crystal	space group	case	theory	remark	result
In2CdGa5Se6S2	R3m	close pair	SevenNet-l3i5 (machine-learned potential)	doubtful: it includes the strain energy of another functional's geometry	pair interaction energy (negative = attractive) -0.030 eV
In8PAs6Sb	Pmm2	neutral fluorine at an interstitial site (F_{i}), 32-atom cell, from the pure elements	BEEF-vdW	doubtful: it includes the strain energy of another functional's geometry	E_f -2.18 eV
Pd2Si	P31m	Mg substituting for Pd (4-fold site), 1 in 18	PBEsol	-	energy of substitution 1.11 eV
AuInBi	C2/m	arsenic at the bismuth position (As_{Bi}), 1 in 8	HSE06	doubtful: it includes the strain energy of another functional's geometry	energy of substitution 0.53 eV
Co5Ni2	C2/m	-	r2SCAN	-	density of states within about 0.2 eV of the Fermi energy 0.824 states/eV per atom; spin polarization near the Fermi level -66.57 %; largest on-site spin moment 1.956 μ_B
Sr2SbSnP	P21/m	(010) slab, 13.2 Å film	HSE06	-	computed energy band gap 0.72 eV
InSbO3	R3m	-	LDA	-	m_e* 0.43 m0
AlB2-type chromium diboride	P6/mmm	tin at the chromium position (Sn_{Cr}), 25% Sn	HSE12s	-	density of states within about 0.4 eV of the Fermi energy 0.160 states/eV per atom; spin polarization near the Fermi level -18.46 %; net spin magnetic moment per cell 10.16 μ_B; largest on-site spin moment 3.357 μ_B
ZrIrGa2	Cmcm	(110) surface, 7.7 Å film	HSE12s	-	computed energy band gap 0.00 eV
V5Si	Cmmm	-	HSE06	-	computed energy band gap 0.00 eV
hexagonal InGaO3	-	iron at the gallium position (Fe_{Ga}), 1 in 6	HSE06	-	lattice constant a 3.324 Å; cell parameter along the c axis 12.09 Å; average distance from the impurity site to the 5 nearest atoms 1.961 Å; ΔV/V (per-atom volumes) 0.413 %
YNiP2	I-4m2	-	LDA	doubtful: it includes the strain energy of another functional's geometry	E_f -1.13 eV atom⁻¹